{"formula": "CH₄ on the GaN(101̄0) surface, terminated by F on the outermost Ga and H on the outermost N, one per atom", "case": "intact molecule, surface coverage 1.01 nm^-2", "xc": "HSE06-D3//r²SCAN+rVV10", "remark": "not checked against measurements", "adsorption energy (negative if bound) [eV]": -0.24}
{"formula": "SiH₄ adsorbed on a Ni/Si-terminated NiSi(111) slab already carrying 1.3 iPr-amd per nm²", "case": "1.54 nm² cell, iPr-amd: N,N'-diisopropylacetamidinate", "xc": "rev-vdW-DF2", "remark": "this method missed its lab check on clean surfaces; an adsorbed state may be short-lived", "adsorption energy (negative if bound) [eV]": -0.33}